{"formula": "unsupported 8-cation-layer (101) slab cleaved from ferroelectric o-HfO2 (Pca21)", "case": "polar along c, each face carrying 3 NH3 per 36 Å² surface cell", "xc": "r²SCAN+rVV10", "remark": "not checked against measurements; it may have no barrier to the lower form; only metastable", "effective coordination number in cation layer 1, counted from the positively polarized surface": 6.3, "effective coordination number in cation layer 2, counted from the positively polarized surface": 6.7, "effective coordination number in cation layer 3, counted from the positively polarized surface": 6.7, "effective coordination number in cation layer 4, counted from the positively polarized surface": 6.6, "effective coordination number in cation layer 5, counted from the positively polarized surface": 6.5, "effective coordination number in cation layer 6, counted from the positively polarized surface": 6.5}
{"formula": "free-standing ZrO2(111) (cubic P-43m parent phase, thickness of 5 cation layers)", "case": "exchange of one O for 2 F on both faces, 2 per face per 45 Å² cell", "xc": "r²SCAN+rVV10", "remark": "not checked against measurements; the film left that phase as it relaxed, and what it became depends on the search", "effective coordination number in cation layer 1 from the surface, averaged over both faces": 5.4, "effective coordination number in cation layer 2 from the surface, averaged over both faces": 6.2, "effective coordination number in cation layer 3 from the surface, averaged over both faces": 6.3}
{"formula": "free-standing wz-ZnO(10-10) (bulk space group P6_3mc, thickness of 8 cation layers)", "case": "adsorbate-free", "xc": "r²SCAN+rVV10", "remark": "not checked against measurements", "effective coordination number in cation layer 1 from the surface, averaged over both faces": 3.4, "effective coordination number in cation layer 2 from the surface, averaged over both faces": 4.0, "effective coordination number in cation layer 3 from the surface, averaged over both faces": 4.0, "effective coordination number in cation layer 4 from the surface, averaged over both faces": 4.0}
{"formula": "a free-standing (100) film of 6 cation layers cut from monoclinic (P21/c) Hf0.5Zr0.5O2", "case": "Hf and Zr in alternate planes, with 1 × (O replaced by 2 Cl) on each face per 27 Å² cell", "xc": "r²SCAN+rVV10", "remark": "not checked against measurements", "effective coordination number in cation layer 1 from the surface, averaged over both faces": 5.7, "effective coordination number in cation layer 2 from the surface, averaged over both faces": 6.7, "effective coordination number in cation layer 3 from the surface, averaged over both faces": 6.7}
{"formula": "isolated slab of 7 cation layers cleaved from bulk α-Al2O3 (corundum, R-3c) along the (01-12) plane", "case": "indexing cell: 4.8 × 4.8 × 13.0 Å, adsorbates: none", "xc": "r²SCAN+rVV10", "remark": "not checked against measurements", "effective CN in cation plane 1, counted from the surface of higher vacuum energy": 3.8, "effective CN in cation plane 2, counted from the surface of higher vacuum energy": 5.6, "effective CN in cation plane 3, counted from the surface of higher vacuum energy": 5.7, "effective CN in cation plane 4, counted from the surface of higher vacuum energy": 5.8, "effective CN in cation plane 5, counted from the surface of higher vacuum energy": 5.8, "effective CN in cation plane 6, counted from the surface of higher vacuum energy": 5.8}
{"formula": "a free-standing (001) film of 7 cation layers cut from rutile (P42/mnm) TiO2", "case": "bare", "xc": "r²SCAN+rVV10", "remark": "not checked against measurements", "effective coordination number in cation layer 1 from the surface, averaged over both faces": 3.9, "effective coordination number in cation layer 2 from the surface, averaged over both faces": 5.3, "effective coordination number in cation layer 3 from the surface, averaged over both faces": 5.4, "effective coordination number in cation layer 4 from the surface, averaged over both faces": 5.3}
{"formula": "free-standing (100) film of 2 cation layers cut from body-centred tetragonal (P42/mnm) AlN", "case": "indexing cell: 5.3 × 5.3 × 3.1 Å, adsorbates: none", "xc": "r²SCAN+rVV10", "remark": "not checked against measurements; the film left that phase as it relaxed, and what it became depends on the search", "effective coordination number in cation layer 1 from the surface, averaged over both faces": 3.2}
{"formula": "substrate-free SnO2 film (tetragonal rutile, P42/mnm) with (001) orientation and 8 layers of cations", "case": "adsorbate-free", "xc": "r²SCAN+rVV10", "remark": "not checked against measurements", "effective coordination number in cation layer 1 from the surface, averaged over both faces": 4.0, "effective coordination number in cation layer 2 from the surface, averaged over both faces": 5.9, "effective coordination number in cation layer 3 from the surface, averaged over both faces": 6.0, "effective coordination number in cation layer 4 from the surface, averaged over both faces": 6.0}
{"formula": "free-standing wz-GaN(0001) (bulk space group P6_3mc, thickness of 7 cation layers)", "case": "adsorbate-free", "xc": "r²SCAN+rVV10", "remark": "not checked against measurements", "effective coordination number in cation layer 1, counted from the positively polarized surface": 3.0, "effective coordination number in cation layer 2, counted from the positively polarized surface": 4.0, "effective coordination number in cation layer 3, counted from the positively polarized surface": 4.0, "effective coordination number in cation layer 4, counted from the positively polarized surface": 4.0, "effective coordination number in cation layer 5, counted from the positively polarized surface": 4.0, "effective coordination number in cation layer 6, counted from the positively polarized surface": 4.0}